First-principles data

Q: What does DD-r2SCAN give for Pb on Al's site in α-Al2O3 [R-3c] (in its lowest form at each charge) (remark: not checked against measurements)?
A: The lowest principal value of the defect elastic dipole, q = +1, Fermi energy at the valence-band maximum (expansion positive) is 19.8 eV, the intermediate principal value of the elastic dipole tensor (positive = expansive) for charge state +1, Fermi level at the VBM is 19.8 eV and the maximum eigenvalue of the elastic dipole tensor P_ij for q = +1 and E_F = E_VBM (positive = expansive) is 23.0 eV.

Task: estimate the DD-r2SCAN result for a nearest-neighbor Y_{Hf}–Hᵢ pair in ferroelectric orthorhombic HfO₂ (lowest-energy structure taken separately for each charge) (remark: not checked against measurements).
Answer: minimum principal component of the elastic dipole tensor for q = 0 (positive = expansive) 8.8 eV, second-largest principal component of the elastic dipole tensor for charge state 0 (positive if the defect expands the lattice) 12.1 eV and largest principal value of the elastic dipole tensor in charge state 0 (positive for lattice expansion) 13.9 eV